First-principles data

r2SCAN gives Sc4ZnC2Sb (P-6m2) an electric field gradient Vzz at Sb of -34.5 ×10²¹ V/m², a Sb quadrupolar asymmetry parameter ηQ of 0.00, a magnitude of e²qQ/h at the Sb site of 453 MHz and a highest Sb NQR frequency of 136 MHz.

r2SCAN+U predicts that V3O2F6 (P-1) has an elastic constant C45 of 0.9 GPa, an elastic constant C46 of -3.7 GPa and an elastic constant C56 of -9.8 GPa.